Simulation summary

crystal	symmetry	case	theory	bulk modulus [GPa]
Hg2ZnS2Se	No. 156	same cell size and shape as Cd2ZnS2Se	PET-OMAD-S (machine-learned potential)	62